| compound | symmetry | theory | result |
|---|---|---|---|
| ScSeO₄ | No. 7 | r2SCAN | electron DOS effective mass 2.7 m_0; effective DOS Nc (T = 300 K) 1.1e+20 cm⁻³; energy offset of the second conduction band from the first 0.07 eV; hole effective mass mh* 5.7 m_0; hole DOS mass mdh 6.9 m_0; Nv at room temperature 4.5e+20 cm⁻³ |
| Cs₃K₃MnCl₈ (cesium potassium manganese chloride) | No. 166 | r2SCAN+U+rVV10 | electron DOS effective mass 0.33 m_0; effective DOS Nc (T = 300 K) 4.7e+18 cm⁻³; separation between the lowest conduction band and the next one of the same spin 1.06 eV; energy separation to the opposite-spin conduction band minimum 0.20 eV; hole effective mass mh* 38 m_0; hole DOS mass mdh 15 m_0 |
| Sm₃Sb₅O₁₂ | No. 217 | r2SCAN | electron DOS effective mass 11 m_0; effective DOS Nc (T = 300 K) 9e+20 cm⁻³; energy offset of the second conduction band from the first 0.00 eV; hole effective mass mh* 6.0 m_0; hole DOS mass mdh 11 m_0; Nv at room temperature 9.3e+20 cm⁻³ |
| Na₂Co(HPO₃)₂ | No. 19 | r2SCAN+U | electron DOS effective mass 20 m_0; effective DOS Nc (T = 300 K) 2.3e+21 cm⁻³; separation between the lowest conduction band and the next one of the same spin 0.00 eV; hole effective mass mh* 17 m_0; hole DOS mass mdh 14 m_0; Nv at room temperature 1.3e+21 cm⁻³ |
| Ga2VBr8 | C2/m | r2SCAN+U+rVV10 | electron DOS effective mass 0.55 m_0; effective DOS Nc (T = 300 K) 1e+19 cm⁻³; separation between the lowest conduction band and the next one of the same spin 0.60 eV; hole effective mass mh* 47 m_0; hole DOS mass mdh 11 m_0; Nv at room temperature 9.7e+20 cm⁻³ |
| Ba2La2NiW2O12 | R-3m | r2SCAN+U | electron DOS effective mass 8.1 m_0; effective DOS Nc (T = 300 K) 5.8e+20 cm⁻³; separation between the lowest conduction band and the next one of the same spin 0.08 eV; energy separation to the opposite-spin conduction band minimum 0.01 eV; hole effective mass mh* 2.1 m_0; hole DOS mass mdh 5.5 m_0 |
| C6H16Cl4N4Pt | P21/c | r2SCAN+rVV10 | electron DOS effective mass 7.4 m_0; effective DOS Nc (T = 300 K) 5.1e+20 cm⁻³; energy offset of the second conduction band from the first 0.00 eV; hole effective mass mh* 5.7 m_0; hole DOS mass mdh 4.7 m_0; Nv at room temperature 2.5e+20 cm⁻³ |
| C₁₅H₁₀BrNO₂ | No. 9 | r2SCAN+rVV10 | electron DOS effective mass 8.7 m_0; effective DOS Nc (T = 300 K) 6.5e+20 cm⁻³; energy offset of the second conduction band from the first 0.00 eV; hole effective mass mh* 11 m_0; hole DOS mass mdh 7.9 m_0; Nv at room temperature 5.5e+20 cm⁻³ |
| CdC₇H₂O₆·3H₂O | No. 1 | r2SCAN | electron DOS effective mass 5.8 m_0; effective DOS Nc (T = 300 K) 3.5e+20 cm⁻³; energy offset of the second conduction band from the first 0.52 eV; hole effective mass mh* 4.1 m_0; hole DOS mass mdh 5.1 m_0; Nv at room temperature 2.9e+20 cm⁻³ |
| Li₂NbVOs₂Ge₂ | No. 115 | r2SCAN | electron DOS effective mass 0.65 m_0; effective DOS Nc (T = 300 K) 1.3e+19 cm⁻³; energy offset of the second conduction band from the first 0.08 eV; hole effective mass mh* 0.49 m_0; hole DOS mass mdh 0.76 m_0; Nv at room temperature 1.7e+19 cm⁻³ |
| Fe2InBr8 | Cm | r2SCAN+U+rVV10 | electron DOS effective mass 11 m_0; effective DOS Nc (T = 300 K) 9e+20 cm⁻³; separation between the lowest conduction band and the next one of the same spin 0.01 eV; hole effective mass mh* 12 m_0; hole DOS mass mdh 7.4 m_0; Nv at room temperature 5.1e+20 cm⁻³ |
| KFe(SO₄)F | No. 15 | r2SCAN+U | electron DOS effective mass 16 m_0; effective DOS Nc (T = 300 K) 1.6e+21 cm⁻³; separation between the lowest conduction band and the next one of the same spin 0.00 eV; hole DOS mass mdh 19 m_0; Nv at room temperature 2.1e+21 cm⁻³; splitting between the top valence band and the next same-spin band 0.00 eV |
| CsBaCuF₆ (cesium barium copper fluoride) | No. 12 | r2SCAN | electron DOS effective mass 19 m_0; effective DOS Nc (T = 300 K) 2e+21 cm⁻³; separation between the lowest conduction band and the next one of the same spin 0.00 eV; hole effective mass mh* 29 m_0; hole DOS mass mdh 17 m_0; Nv at room temperature 1.7e+21 cm⁻³ |
| SnP4O12 | C2/c | r2SCAN | electron DOS effective mass 0.70 m_0; effective DOS Nc (T = 300 K) 1.5e+19 cm⁻³; energy offset of the second conduction band from the first 1.33 eV; hole effective mass mh* 11 m_0; hole DOS mass mdh 12 m_0; Nv at room temperature 1e+21 cm⁻³ |
| Fr2CuScCl6 | Fm-3m | r2SCAN+rVV10 | electron DOS effective mass 22 m_0; effective DOS Nc (T = 300 K) 2.6e+21 cm⁻³; energy offset of the second conduction band from the first 0.00 eV; hole effective mass mh* 2.8 m_0; hole DOS mass mdh 15 m_0; Nv at room temperature 1.4e+21 cm⁻³ |
| Ge₃Sb₄O₁₂ | No. 220 | r2SCAN | electron DOS effective mass 4.7 m_0; effective DOS Nc (T = 300 K) 2.5e+20 cm⁻³; energy offset of the second conduction band from the first 0.00 eV; hole effective mass mh* 3.7 m_0; hole DOS mass mdh 5.1 m_0; Nv at room temperature 2.9e+20 cm⁻³ |